{"formula": "Y2NiZn7", "sg": "P-4m2", "xc": "DFT (PBEsol)", "density of states within about 0.4 eV of the Fermi level [states/eV per atom]": 0.598}
{"formula": "Ba2AuSb", "sg": "#123", "case": "Ca-for-Ba substitution, 1 out of 16", "xc": "hybrid DFT (HSE06)", "density of states within about 0.4 eV of the Fermi level [states/eV per atom]": 0.274}